DFT results

| Crystal | Method | Remark | Valence band step from the top layer to the bottom layer [eV] |
|---|---|---|---|
| vertical BN/WTe₂ heterostructure of monolayers | r²SCAN+rVV10 with HSE06 band edges | this method failed a lab check: barrier for holes | 2.03 |